Computed values

According to RPBE//r2SCAN+rVV10, the etch step (*Si)2(*SiH)SnH + HCl(g) → (*Si)2SnHCl + *SiH2 (HCl breaking the Sn-Si dimer bond; Sn in place of the reacting Si atom) on Si(100)-(2×1), with one H on each dimer atom (1.18 nm² cell) (remark: r2SCAN+rVV10 missed its lab check on barriers) has an activation barrier (from the adsorbed state) of 1.34 eV, a transition-state energy (relative to the separated reactants) of 1.41 eV, a reverse barrier of 1.59 eV and an overall barrier (largest rise from any state to a later one) of 1.41 eV.
At the rev-vdW-DF2//r2SCAN+rVV10 level, the reaction C5H13O2Si* + H* → C3H8 + C2H6O2Si* at a full inhibitor layer of trimethoxy(propyl)silane (bound by Si(nPr)(OMe)3 + H* → SiC5H13O2* + CH4O; 2.8 per nm²) on amorphous SiO2 with 4.1 OH per nm² (1.45 nm² cell) (remark: r2SCAN+rVV10 missed its lab check on layers' densities and losses; a higher saddle may lie on the way; one patch of a glass that a learned potential made; the slab has a lower form) shows an activation barrier of 2.54 eV.